SrRh₂P₂ (P3₂21), Ru at the Rh position (RuRh) (site 2 of 2), 1/12 substitution | HSE | calculated widest gap in the density of states around E_F 0.434 eV | calculated HOMO-LUMO gap 0.000 eV